Calculated properties

## GaIn3Sb3As in Pmm2
optB88-vdW results
E$_{form}$: -0.1 eV atom⁻¹

## ordered GaTe$_{0.5}$Se$_{0.5}$ in P-6m2, uniaxial strain ε = +2.4% along [11-20]
r2SCAN+D3(BJ) results
atomic volume: 28 Å^3/atom

## Ag$_2$BaF$_8$ in I422
r2SCAN results
remark: doubtful
average electron effective mass: 4.75 m_e

## GaCdBaGe$_2$ in I-4m2
AM05 results
near-Fermi-level density of states (DOS, window half-width ≈ 0.2 eV): 0.358 states/eV per atom

## InTi$_4$C$_2$S in P-6m2
HSE06 results
calculated energy gap: 0.0 eV

## CuAlTe2 in Pm
rev-vdW-DF2+U results
remark: doubtful
atomic volume: 27 Å^3/atom

## M'-type TaYO$_4$, -1.5% (010) biaxial strain
CHGNet 0.3.0 (machine-learned potential) results
elastic strain energy: 4.421 meV per atom
average in-plane stress (tensile positive): -3.877 GPa

## Al$_4$Rh$_3$Ru in P4/mmm
HSE06 results
single-crystal elastic constant C33: 415.9 GPa
single-crystal elastic constant C44: 120.5 GPa
ν$_{VRH}$: 0.253
longitudinal acoustic velocity (polycrystalline average): 6.910 km/s
polycrystalline shear wave velocity: 3.974 km/s
Debye temperature (elastic): 557.6 K

## HfCu$_2$Ba$_2$SeS$_4$ in C2/m
LDA results
remark: doubtful: it includes the strain energy of another functional's geometry
E$_{mix}$ (ref. Ba$_2$Cu$_2$HfS$_5$ and Ba$_2$Cu$_2$HfSe$_5$, both C2/m): 13.13 meV per atom

## Zn$_2$Ca$_2$Ba in Cmmm
r2SCAN results
near-Fermi-level density of states (DOS, window half-width ≈ 0.2 eV): 0.873 states/eV per atom
G$_{Hill}$: 11.86 GPa
E$_{Hill}$: 30.12 GPa
ν$_{VRH}$: 0.270
longitudinal acoustic velocity (polycrystalline average): 3.306 km/s
polycrystalline shear wave velocity: 1.855 km/s

## wolframite-type ScNbO4 in P2/c, +3% biaxial strain in the (001) plane, other dimensions held
r2SCAN results
remark: without LO-TO splitting
highest Γ-point phonon frequency: 773 cm-1

## TaSe$_2$ in R-3m, +2% (0001) biaxial strain
r2SCAN+D3(BJ) results
lowest optical phonon frequency at Γ (imaginary shown as negative): 147.5 cm-1